Calculated properties

r²SCAN+rVV10 run on ZrSn₂S₃Se₃ [#156], external pressure of 1 GPa finished: volume = 23.7 Å³/atom
DFT (r2SCAN) run on GaAlIn₂As₂Sb₂ [#6] finished: volume = 28.7 Å³/atom
MS-B86bl run on CrFeB2 [Amm2] finished: volume = 8.2 Å³/atom
hybrid DFT (HSE06) run on Bi₂Mg₂AsP [#5] finished: volume = 27.1 Å³/atom
DFT (r2SCAN) run on Sn2S3Se [Ima2], -1% biaxial strain in the (001) plane finished: volume = 24.2 Å³/atom
DFT (r2SCAN) run on GaSc₅N₆ [#47] finished: volume = 11.1 Å³/atom
DFT (PBEsol) run on Fr2CuAgO4 [Amm2], +3% uniaxial strain along [100] finished: volume = 24.0 Å³/atom
SCAN run on Si₂GeSn [#156], external pressure of 1.5 GPa finished: volume = 23.4 Å³/atom
r²SCAN+rVV10 run on CuNiTiSi₂ [#119] finished: volume = 12.9 Å³/atom
PET-OMAD-S (machine-learned potential) run on La3AlC [Pm-3m] finished: volume = 27.5 Å³/atom
DFT (PBEsol) run on YCsS₂ [#160] finished: volume = 28.0 Å³/atom
PBE0 run on In2Ga2P3Sb [Amm2] finished: volume = 24.9 Å³/atom